DFT results

Within rev-vdW-DF2, the band of the symmetric N-H stretch of weakly hydrogen-bonded NH2 bonded to Hf (one mode per cell) at the reacting site before the step N-H* + N-Hf(NH2)3* → (N)2Hf(NH2)2* + NH3 (earlier: HfCl4 binds at N-H and loses Cl as HCl, then NH3 replaces the grafted group's Cl with NH2, releasing HCl (three times)) on AlN(10-10) surface with each top-layer Al capped by one NH2 and each top-layer N by one H (computational cell 0.9 nm² in area) is found to have an ω_harm of 3349 cm-1.

Within rev-vdW-DF2, scission of SiH3CH3* into CH3* and SiH3* on Si-terminated WSi2 (112) in its tetragonal form, precovered with 18.5 W atoms per nm² (slab area 1.24 × 10⁻¹⁴ cm² per cell) (remark: this method missed its lab check on clean surfaces' barriers; the layer is metastable; only an estimate, as no saddle converged; it binds differently on the clean surface; further bonds break past the saddle) is found to have a transition-state destabilisation relative to the clean surface, both energies referenced to the gas (positive = less stable) of -3.70 eV.

Within r²SCAN, Sb at the bcc Mo Σ5 (310)[001] symmetric tilt GB (Mo substitutional site, 1.2 Å off the boundary plane, 1 solute/0.78 nm²) (remark: this method missed its lab check) is found to have a segregation energy relative to a substitutional site in bulk Mo (negative = favorable segregation) of -0.65 eV.

Within rev-vdW-DF2, *SiClCH3 → *SiCH3 + *Cl on the Co/Si-terminated CoSi2(110) facet (remark: this method missed its lab check) is found to have an intrinsic activation energy of the surface step, from the adsorbed reactant of 0.23 eV.

Within r2SCAN on r2SCAN+rVV10 geometries, a surface Co atom (bonded to 9 Co, and to 2 C and Ru of the adsorbate; 0.1 Å above the adsorbate-free surface's top heavy atom) beside intact adsorbed tricarbonyl(1,3-cyclohexadiene)ruthenium on adsorbate-free Co(0001) (θ = 1.19 nm⁻²) is found to have a ground-state Bader charge of Co of 0.16 e, a q_Bader(Co) with the core hole (hole charge included) of 0.06 e, a ground-state spin moment on the cobalt atom of 1.46 Bohr magnetons and a Co atomic spin moment (core-hole state) of 0.31 Bohr magnetons.

The recoil ejection of H from the surface of Ge(100)(2×1) with every dimer capped by SH on one atom and H on the other, the SH groups all on the same side of the row (H recoil perpendicular to and away from the surface, outermost site, 1 H–S surface bond, cell area 1.28 nm², 0 K) was studied in r2SCAN molecular dynamics (remark: this method missed its lab check on differences between elements' cohesive energies; a weaker kick sends it skimming sideways, and might free it in the end), where its threshold recoil energy E_th equals 4.44 eV and its ratio of the threshold recoil energy T_th to the fixed-atom removal energy E_rem equals 1.20.

Within optB88-vdW//rev-vdW-DF2, RhCl(PF3)2* dissociation to Rh(PF3)2* + Cl* at the (100) surface of rhodium (remark: the same calculation in rev-vdW-DF2 missed its lab check; a bond is so stretched that an adsorbate may be little more than its pieces; it probably has a faster way to split) is found to have an intrinsic activation energy of the surface step, from the adsorbed reactant of 0.22 eV.

An added O atom (bonded to 4 Hf at 2.02 to 2.59 Å; 2.8 Å into the amorphous HfO2 from the interface) at interstitial O (charge -2; 2.8 Å into the amorphous HfO2 from the interface) in a stack of amorphous SiO2 with an amorphous HfO2 overlayer was studied in HSE (remark: one small model of the interface; includes a wider rearrangement of the stack; atoms move off their sites), where its ground-state intrinsic atomic orbital charge q_IAO of O equals -0.82 e.